PBE run on Hf₂CSi in R-3m, rhombohedral, (0001) in-plane biaxial strain of +2% (remark: doubtful: the k-mesh, or the interpolation on it, may be too coarse) finished: density of states within about 0.2 eV of the Fermi level = 0.385 states/eV per atom, mean Fermi velocity = 5.589 10⁵ m/s
LAK run on Sr₂ScTaO₆ in P4/mmm, tetragonal (remark: doubtful: it includes the strain energy of another functional's geometry) finished: formation energy = -3.49 eV/atom
HSEsol run on Pb₂ZrTiO₆ in Imm2, orthorhombic, +1.5% [010]/[001] shear strain finished: theoretical smallest direct gap = 4.223 eV
PBE+U run on mullite-type Bi₂Fe₂Al₂O₉ finished: largest spin moment on one atom = 4.300 μB